Computed values

## one Li atom on free-standing single-layer 1H-MoS2 with 3 vacant S columns around one ring, at the first-order saddle point of the penetration path
r2SCAN+rVV10 results
deformation energy of the sheet: 1.38 eV

## single Ta atom on freestanding 1H-WS2 monolayer with one S vacancy in the top S layer, at the first-order saddle point of the penetration path
r2SCAN+rVV10 results
deformation energy of the sheet: 8.25 eV

## one Mn atom on free-standing pristine monolayer GaS, at the transition state for passing through
r2SCAN+rVV10 results
deformation energy of the sheet: 1.76 eV

## one Au atom on free-standing monolayer 1H-MoS2 with two neighbouring S vacancies in the upper face, at the transition state for passing through
r2SCAN+rVV10 results
deformation energy of the sheet: 5.42 eV

## single Li atom on freestanding pristine monolayer 1T-PtSe2, at the first-order saddle point of the penetration path
r2SCAN+rVV10 results
deformation energy of the sheet: 2.43 eV

## Cu on free-standing pristine 1L h-BN under +2% biaxial strain (tensile), at the first-order saddle point of the penetration path
r2SCAN+rVV10 results
deformation energy of the sheet: 10.12 eV

## Cu adatom on freestanding pristine 1H-MoS2 monolayer, biaxially stretched by 2%, at the first-order saddle point of the penetration path
r2SCAN+rVV10 results
deformation energy of the sheet: 3.39 eV

## Ni/h-BN (one Ni atom, pristine unsupported monolayer), at the first-order saddle point of the penetration path
r2SCAN+rVV10 results
deformation energy of the sheet: 9.74 eV

## one Pt atom on free-standing monolayer GaSe with one Se vacancy in the upper face, at the transition state for passing through
r2SCAN+rVV10 results
remark: the path crosses beside the opening
deformation energy of the sheet: 1.98 eV

## single Zr atom on freestanding 1H-MoS2 monolayer with one S vacancy in the top S layer, at the first-order saddle point of the penetration path
r2SCAN+rVV10 results
deformation energy of the sheet: 7.20 eV

## single Cs atom on freestanding 1H-MoSe2 monolayer with one Se vacancy in the top Se layer, at the first-order saddle point of the penetration path
r2SCAN+rVV10 results
deformation energy of the sheet: 6.92 eV

## lone Bi adatom on a suspended h-BN sheet, one layer thick, with one SW defect, at the first-order saddle point of the penetration path
r2SCAN+rVV10 results
remark: the atom heals the defect
deformation energy of the sheet: 6.06 eV

## Au adatom on free-standing 1H-WS2 monolayer with a WS_3 vacancy cut from the upper face, one W removed with three of its S neighbours, at the first-order saddle point of the penetration path
r2SCAN+rVV10 results
deformation energy of the sheet: 1.21 eV

## Na adatom on monolayer 1H-MoS2 (free-standing, one S vacancy in the upper face) under 4% biaxial tension, at the first-order saddle point of the penetration path
r2SCAN+rVV10 results
deformation energy of the sheet: 3.75 eV

## one Ru atom on free-standing 1H-MoS2 single layer with one column of S (upper and lower) substituted by O, at the first-order saddle point of the penetration path
r2SCAN+rVV10 results
deformation energy of the sheet: 7.39 eV

## isolated Xe atom on a suspended pristine bilayer of hexagonal SiO2, at the maximum of the minimum-energy path through the sheet
r2SCAN+rVV10 results
deformation energy of the sheet: 0.77 eV
net spin moment: 0.00 μB

## lone silver adatom on suspended monolayer 1H-WS2 with a tungsten monovacancy, at the first-order saddle point of the penetration path
r2SCAN+rVV10 results
deformation energy of the sheet: 0.41 eV

## one Mo adatom on free-standing monolayer h-BN with a tetravacancy (one N and its three neighbours removed) with O substituted at all 6 rim sites, at the first-order saddle point of the penetration path
r2SCAN+rVV10 results
remark: the top is a crossing of two electronic states
deformation energy of the sheet: 0.10 eV

## Ru/h-BN (one Ru atom, pristine unsupported monolayer), at the first-order saddle point of the penetration path
r2SCAN+rVV10 results
remark: the top is a crossing of two electronic states
deformation energy of the sheet: 11.01 eV

## one Rh adatom on free-standing monolayer h-BN with a tetravacancy (one N and its three neighbours removed) with O substituted at all 6 rim sites, at the first-order saddle point of the penetration path
r2SCAN+rVV10 results
deformation energy of the sheet: 0.18 eV

## lone titanium atom on a free-standing one-layer 1H-WSe2 membrane with one vacant Se column (two Se atoms missing), at the first-order saddle point of the penetration path
r2SCAN+rVV10 results
deformation energy of the sheet: 3.93 eV

## single Bi atom on freestanding 1H-MoS2 monolayer with one S vacancy in the top S layer, at the first-order saddle point of the penetration path
r2SCAN+rVV10 results
deformation energy of the sheet: 7.59 eV

## one tungsten atom on an unsupported 1H-MoSe2 monolayer with two neighbouring columns of selenium removed, at the first-order saddle point of the penetration path
r2SCAN+rVV10 results
deformation energy of the sheet: 1.36 eV

## one tantalum atom on an unsupported 1H-WSe2 monolayer with two neighbouring columns of selenium removed, at the first-order saddle point of the penetration path
r2SCAN+rVV10 results
deformation energy of the sheet: 3.12 eV

## one Pt atom on free-standing monolayer 1T-TiS2 with two S vacancies, one in each face and as close as they can be, at the transition state for passing through
r2SCAN+rVV10 results
deformation energy of the sheet: 0.40 eV

## Ir adatom on monolayer 1H-MoS2 (free-standing, one S vacancy in the upper face) under 4% biaxial tension, at the first-order saddle point of the penetration path
r2SCAN+rVV10 results
deformation energy of the sheet: 3.22 eV

## single aluminum adatom on suspended monolayer WSe2 (1H polytype) without defects, at the first-order saddle point of the penetration path
r2SCAN+rVV10 results
deformation energy of the sheet: 5.73 eV

## one W atom on defect-free freestanding single-layer InSe, at the first-order saddle point of the penetration path
r2SCAN+rVV10 results
deformation energy of the sheet: 0.28 eV